Computed values

| Compound | Space group | Case | Functional | Result |
|---|---|---|---|---|
| SrIrPdGe₂ | P4/nmm | - | r2SCAN | main component V_zz of the EFG tensor at Sr 2.12 ×10²¹ V/m²; EFG asymmetry (Sr) 0.00; abs(C_Q) for Sr 15.6 MHz; highest Sr NQR frequency 2.60 MHz; main component V_zz of the EFG tensor at Pd 8.37 ×10²¹ V/m²; EFG asymmetry (Pd) 0.00 |
| Y₂Zn₅Ga₃ | Ibam | - | r2SCAN | real part of the dielectric function at 633 nm -0.15; dielectric loss factor ε″ at 633 nm wavelength 19 |
| MnWO₄ | P2₁/c | - | r2SCAN+U | K/μ 1.93; longitudinal elastic wave velocity (v_l) 6.15 km/s; transverse acoustic velocity 3.40 km/s; Debye-averaged speed of sound 3.79 km/s; Debye characteristic temperature 498 K; κ_min 1.4 W/m-K |
| CaLaCrVO₆ | Pc | - | r2SCAN+U | site-averaged Cr spin moment (incl. induced contributions) 3 μ_B; site-averaged V spin moment (incl. induced contributions) 1 μ_B |
| Co₃O₅F | Pmn2₁ | - | r2SCAN+U | D(E_F) 0.20 per eV per atom |
| La₈Ru₃Rh | Cm | 99Ru Mössbauer parameters | r2SCAN | average isomer shift relative to Ru metal 0.14 mm/s |
| ZnTiF₆·6H₂O | R3̄ | - | r2SCAN+rVV10 shifted to the HSE06 gap | n(E ⊥ c) at 589 nm 1.46; RI at 589 nm (along c) 1.48 |
| KUI₆ | C2/m | - | HSE06 | computed E_g 1.71 eV |
| HfRhSi | Pnma | - | r2SCAN | interband part of Im ε(ω) at a photon energy of 3 eV 15; interband part of Im ε(ω) at a photon energy of 5 eV 8.4 |
| Y₂PoO₂ | I4/mmm | - | HSE06 | computed smallest direct gap 2.39 eV; computed band gap in the presence of spin-orbit coupling 1.01 eV; computed direct band gap with SOC 1.65 eV |
| BaPb₄S₅ | Immm | - | r2SCAN+rVV10 shifted to the HSE06 gap | long-wavelength index of refraction 3.22; electronic contribution to the dielectric constant 10.4; real refractive index (589 nm) 3.89; zero-frequency electronic birefringence Δn(0) 0.134; double refraction for 589 nm light 0.296; direct optical absorption onset E_onset at 1 μm⁻¹ 1.71 eV |
| CuAuSi₂ | P2/m | - | r2SCAN | volume 17.2 A^3/atom |